Q: What does PW6B95-D3(BJ)//ωB97X-D3(BJ) give for the post-reaction complex of the ligand exchange Si(CH3)4 + AlH3 → SiH(CH3)3 + AlH2(CH3) in the gas phase (singlet) (remark: not checked against measurements)?
A: The enthalpy relative to the separated reactants at 298 K is -40.4 kJ mol⁻¹.

Q: What does ωB97M-V//ωB97X-D3(BJ) give for the post-reaction complex of the abstraction InF3 + H → InF2 + HF in the gas phase (doublet) (remark: not checked against measurements)?
A: The enthalpy relative to the separated reactants at 298 K is -188.4 kJ mol⁻¹.